{"formula": "amorphous Si3N4", "case": "Cl on N's site", "xc": "HSE06 hybrid DFT", "remark": "this method missed its lab check in oxides; a learned potential made the glass; only 3 of 6 sites gave a value", "1σ site-to-site variation in the vertical trap level above EV, charge state change +1 to +2 [eV]": 0.34}
{"formula": "a-O₇₁.₄₃Ta₂₈.₅₇", "case": "Lu substituting for Ta (LuTa), averaged over sites, EF − Ev = 0, μ(Lu) = E(hcp Lu) and μ(Ta) = E(bcc Ta) per atom", "xc": "r2SCAN meta-GGA", "remark": "the same calculation in HSE06 failed its lab check; a learned potential made the glass", "formation energy E^f[X^q] at q = 0 [eV]": 2.29, "formation energy E^f[X^q] at q = -1 [eV]": 3.63, "formation energy E^f[X^q] at q = -2 [eV]": 4.37}